Computed values

Compound	Symmetry	Case	Theory	Surface energy σ [J/m^2]
BaCdOS(11-20)	P63mc, No. 186	4.2 Å thick	SevenNet-0 (machine-learned potential)	0.39